A thin film exposing the (110) face of Cs2Ga2As2O (~8 Å thick, indexed on the ordered crystal's axes, outermost Cs replaced by Rb) was studied in TASK, where its E_vac − E_CBM equals 0.66 eV.
the HoCo2Si2(100) surface [I4/mmm] (5.7 Å thick film) was studied in DFT-PBEsol, where its surface energy γ equals 2.29 J/m^2.
Within PET-OMat-S (machine-learned potential), a Ba atom occupying a La lattice site (Ba_La) (site 2 of 2) in La3Co2Ni4 [C2/m] (1 out of 9) is found to have a ΔE_sub of 1.61 eV.
the Au3InSb2(100) surface [I4/mmm] (7.9 Å thick film) was studied in PET-OMAD-S (machine-learned potential), where its surface energy γ equals 0.65 J/m^2.